Crystal; Case; Functional; Remark; C_Q (e²qQ/h) of ¹⁷O [MHz]; Quadrupolar asymmetry
a-InGaZnO4 at a low density of 5.24 g/cm³; "O atom (neighbours Ga at 1.84 Å (which has 4 O), Zn at 1.90 Å (4 O), In at 2.09 Å (5 O); 3.32 Å from the defect) at an O vacancy holding one H (charge -1; as H on metal; the missing O was bonded to 1 In, 1 Ga and 1 Zn; nearest metals Zn at 1.5 Å, Ga at 1.9 Å, In at 2.2 Å, Zn at 2.7 Å and In at 3.1 Å)"; r2SCAN meta-GGA; "such values missed their lab check; a learned potential made the glass; metals trap two of the electrons, and in HSE06 such forms are almost never as stable as charge +1"; 4.86; 0.21